6H-SiC, starting from the P63mc structure / rev-vdW-DF2 / total-energy difference E − E_R3m -770.1 meV/atom